Calculated properties

Formula; Symmetry; System; Theory; Result
Cd3 Mg3 Se4 Te2; P3m1; -; EV93; electron effective mass 0.18 electron masses
Ba1 Ge4 Ni2 Sr1 Zn2; C222; at 12 GPa; r2SCAN+SOC; density of states within about 0.2 eV of the Fermi level 0.439 states/eV per atom
Ba2Cu2AsSbF2; P4mm; -1.2% biaxial strain in the (001) plane; r2SCAN meta-GGA; volume 21.5 Å³ per atom
CuTl5; P4/mmm; -; BEEF-vdW; volume 29.1 Å³ per atom
In1 Sb1 Sn1; Cm; -; r2SCAN meta-GGA; density of states within about 0.4 eV of the Fermi level 0.407 states/eV per atom
Cs2BaSrTe2F2; P4mm; at 6 GPa; GW (G0W0@HSE06); calculated band gap 2.58 eV
Al6 Cu1 Pt3 Rh2; Cmmm; -; LAK; density of states within about 0.4 eV of the Fermi level 0.281 states/eV per atom
In1 Sc1 Sr2 Te4; P2/m; -; r2SCAN meta-GGA; bulk modulus 36 GPa